Simulation summary

1. a free-standing (111) film of 3 cation layers cut from rhombohedral (R3) HfO2, indexed on a 5.1 × 5.1 × 5.1 Å cell, bare, faces named by its polarization as cut: r2SCAN+rVV10 (remark: not checked against measurements; the film left that phase as it relaxed, and what it became depends on the search; the k-mesh can miss a band edge) ionization potential of the positively poled surface 7.22 eV, ionisation potential at the negatively polarised face 7.22 eV, electron affinity of the positive polar surface 2.40 eV, electron affinity of the negative polar surface 2.40 eV, computed electronic band gap (counting any surface states) 4.82 eV
2. free-standing (-101) slab of monoclinic (P21/c) ZrO2 with 8 cation layers, +3% in-plane biaxial strain, unpassivated: HSE06 on r2SCAN+rVV10 geometries (remark: not checked against measurements; the k-mesh can miss a band edge) mean IE of the two faces 7.20 eV, EA (average of both surfaces) 1.71 eV, computed electronic band gap (counting any surface states) 5.49 eV
3. vacuum-separated Hf0.5Zr0.5O2 (100) slab containing 5 cation planes and constructed from the nonpolar orthorhombic structure (space group Pbcn), orientation given in the axes of a 4.9 × 5.7 × 5.2 Å cell, Hf planes alternating with Zr planes, both faces clean: HSE06 on r2SCAN+rVV10 geometries (remark: this method missed its lab check; the k-mesh can miss a band edge) mean bulk-based ionization potential (IP) of the top and bottom surfaces 8.69 eV
4. 10-cation-layer rutile (P42/mnm) SnO2(001) slab in vacuum, bare surfaces: r2SCAN+rVV10 (remark: the same calculation in HSE06 missed its lab check; the k-mesh can miss a band edge) mean bulk-based ionization potential (IP) of the top and bottom surfaces 6.61 eV
5. free-standing (001) slab of monoclinic (P21/c) HfO2 with 6 cation layers, 2×1 cell, bare, doped with 1 La for Hf and 1 interstitial H per 53 Å² cell, dopants in the outermost cation layer: one-shot HSE06 on r2SCAN+rVV10 orbitals and geometries (remark: not checked against measurements; the k-mesh can miss a band edge) depth of the valence band maximum below the vacuum level of the face near the dopants 7.07 eV, IE (face away from the dopants) 8.16 eV, χ (dopant-side surface) 1.68 eV, electron affinity Eea of the film face away from the dopants 2.77 eV, computed electronic band gap (counting any surface states) 5.39 eV
6. a free-standing (110) film of 10 cation layers cut from rock salt (Fm-3m) MgO, 2×2 cell, with 2 NH3 taken up on each face per 50 Å² cell: one-shot HSE06 on r2SCAN+rVV10 orbitals and geometries (remark: not checked against measurements; sensitive to the arrangement of H; the k-mesh can miss a band edge) mean IE of the two faces 6.22 eV, EA (average of both surfaces) 1.37 eV, computed electronic band gap (counting any surface states) 4.86 eV
7. unsupported (001) thin film of brookite-phase TiO2 with 6 cation layers, bare slab, lateral cell dimensions optimized, areas based on the original cut, indices in the 9.2 × 5.4 × 5.1 Å basis: one-shot HSE06 on r2SCAN+rVV10 orbitals and geometries (remark: this method missed its lab check; the k-mesh can miss a band edge) mean bulk-based ionization potential (IP) of the top and bottom surfaces 8.19 eV
8. 5-cation-layer rutile (P42/mnm) GeO2(100) slab in vacuum, bare surfaces: HSE06 on r2SCAN+rVV10 geometries (remark: this method missed its lab check; the k-mesh can miss a band edge) mean bulk-based ionization potential (IP) of the top and bottom surfaces 9.58 eV
9. a free-standing (0001) film of 6 cation layers cut from wurtzite (P63mc) AlN, 2×2 cell, with 2 × (Cl⁻ added on the positive face and H⁺ added on the negative face) per 33 Å² cell: r2SCAN+rVV10 (remark: the same calculation in HSE06 missed its lab check; sensitive to the arrangement of H; the k-mesh can miss a band edge) ionisation potential from the bulk valence band maximum at the positively polarised face 6.26 eV, ionization energy (IE) from the bulk VBM at the face with negative polarization charge 7.35 eV
10. substrate-free (100) film of beta-Ga2O3 (C2/m) made up of 6 cationic layers, indexed on a 12.2 × 3.0 × 5.8 Å cell, 2×1 cell, with 1 × (O replaced by 2 Cl) on each face per 35 Å² cell: r2SCAN+rVV10 (remark: not checked against measurements; the k-mesh can miss a band edge) mean IE of the two faces 8.39 eV, EA (average of both surfaces) 6.08 eV, computed electronic band gap (counting any surface states) 2.31 eV